DFT results

According to r2SCAN+rVV10, one Cl atom on suspended monolayer hexagonal BN with a single B vacancy, its 3 rim atoms substituted with O (where it lands) has a harmonic wavenumber ν̃ of the highest-frequency guest mode (rigid membrane) of 148 1/cm. According to r2SCAN+rVV10, one H atom on free-standing monolayer h-BN with a 21.8° tilt grain boundary of pentagons and heptagons containing B–B bonds (the relaxed defect's two sides differ, and one is called the upper, at the transition state for passing through) has a harmonic wavenumber ν̃ of the highest-frequency guest mode (rigid membrane) of 2844 1/cm, a guest harmonic frequency ω (mode 2 in descending order, sheet held rigid) of 2096 1/cm and a guest-only harmonic frequency, 3rd highest mode (sheet fixed, imaginary shown negative) of -1146 1/cm. According to r2SCAN+rVV10, one NH3 molecule on a suspended h-BN monolayer with an H-passivated 13-atom hole (three rings sharing one B), one H on each of its 9 rim atoms (at the transition state for passing through) has a harmonic vibrational wavenumber ν̃ of the guest, 7th highest mode, host atoms frozen of 247 1/cm, a harmonic vibrational wavenumber ν̃ of the guest, 8th highest mode, host atoms frozen of 135 1/cm and a harmonic vibrational wavenumber ν̃ of the guest, 9th highest mode, host atoms frozen of 101 1/cm.